Simulation summary

Au₂Ag (Immm, no. 71), dilute Po solute
functional: r2SCAN meta-GGA
heat of solution of Po on Au's site: 1.02 eV
heat of solution of Po on Au's site at saturation: 1.05 eV
change of volume by one atom of Po on Au's site: 13.8 Å³
binding energy of Po on Au's site with a vacancy: 0.35 eV